DFT results

- GaO (gallium monoxide) (P41212, No. 92), fluorine dopant on an oxygen site (FO): HSE06 hybrid DFT (remark: further charges may be stable) ε(1+/1−) − E_v 3.16 eV, E_c − ε(1+/1−) 1.70 eV
- Y2SiO5 (YSO) (P21/c, No. 14), interstitial silicon (Si_i): HSE06 hybrid DFT ε(4+/2+) − E_v 3.31 eV, E_c − ε(4+/2+) 3.21 eV, ε(2+/2−) − E_v 4.90 eV, E_c − ε(2+/2−) 1.61 eV, ε(2−/3−) − E_v 5.91 eV, E_c − ε(2−/3−) 0.61 eV
- In2Ti2O7 (C2/m), Ti vacancy: r2SCAN with HSE06 band edges (remark: further charges may be stable) ε(3+/2+) − E_v 1.37 eV, E_c − ε(3+/2+) 3.50 eV, ε(2+/1+) − E_v 1.44 eV, E_c − ε(2+/1+) 3.43 eV, ε(1+/0) − E_v 2.22 eV, donor ionization energy (1+/0) 2.64 eV
- monoclinic silver carbonate, interstitial copper (Cu_i): r2SCAN with HSE06 band edges ε(1+/1−) − E_v 1.51 eV, E_c − ε(1+/1−) 0.37 eV